Computed values

Within PET-OMat-S (machine-learned potential), SnNa2I4 [Cmmm] is found to have a G_H of 6.34 GPa, a Hill Young's modulus E_H of 15.95 GPa, a Poisson's ratio from the Hill-averaged bulk and shear moduli of 0.257, a v_L (polycrystal) of 2.208 km/s, a speed of sound (shear waves, polycrystal) of 1.263 km/s and a θ_D from the mean sound velocity of 122.1 K. Within HSE06 hybrid DFT, Ga2AgCuSe4 [I-4] is found to have a G_H of 24.62 GPa, a Hill Young's modulus E_H of 65.02 GPa, an excess enthalpy over a mechanical mixture of I-42d CuGaSe2 and I-42d AgGaSe2 of 9.466 meV atom⁻¹, a Poisson's ratio from the Hill-averaged bulk and shear moduli of 0.320, a v_L (polycrystal) of 4.107 km/s and a speed of sound (shear waves, polycrystal) of 2.111 km/s. Within PET-OMat-S (machine-learned potential), Zr5FeZn4 [P4/mmm] is found to have a G_H of 27.28 GPa, a Hill Young's modulus E_H of 75.55 GPa, a C11 of 141.1 GPa, a C12 of 88.92 GPa, a C13 of 98.13 GPa and a C33 of 128.8 GPa. Within PET-OMat-S (machine-learned potential), Nb3Ta10 [P-1] is found to have a G_H of 28.95 GPa, a Hill Young's modulus E_H of 82.50 GPa, a Poisson's ratio from the Hill-averaged bulk and shear moduli of 0.425, a v_L (polycrystal) of 3.893 km/s, a speed of sound (shear waves, polycrystal) of 1.408 km/s and a θ_D from the mean sound velocity of 180.8 K. Within DFT (PBEsol), HgMnK2Cl6 [P-1] (remark: not the ground state) is found to have a G_H of 6.04 GPa, a Hill Young's modulus E_H of 17.06 GPa, a largest local magnetic moment (spin contribution) of 4.330 μ_B, a Poisson's ratio from the Hill-averaged bulk and shear moduli of 0.413, a v_L (polycrystal) of 3.378 km/s and a speed of sound (shear waves, polycrystal) of 1.301 km/s. ordered Sr0.5Ca1.5Ge [Pmc2_1] was studied in PET-OMat-S (machine-learned potential), where its G_H equals 20.16 GPa, its Hill Young's modulus E_H equals 50.18 GPa, its Poisson's ratio from the Hill-averaged bulk and shear moduli equals 0.244, its v_L (polycrystal) equals 4.257 km/s, its speed of sound (shear waves, polycrystal) equals 2.476 km/s and its θ_D from the mean sound velocity equals 264.0 K. ZrP2O6F2 [P-3m1] was studied in rVV10, where its G_H equals 29.31 GPa, its Hill Young's modulus E_H equals 69.90 GPa, its C11 equals 162.6 GPa, its C12 equals 54.59 GPa and its C13 equals 18.54 GPa. Nb3GeC [Cmcm] was studied in PET-OMat-S (machine-learned potential), where its G_H equals 89.07 GPa, its Hill Young's modulus E_H equals 231.8 GPa, its highest phonon frequency at q = 0 for the cell used in the calculation equals 656.1 1/cm, its Poisson's ratio from the Hill-averaged bulk and shear moduli equals 0.301, its v_L (polycrystal) equals 6.246 km/s and its speed of sound (shear waves, polycrystal) equals 3.330 km/s.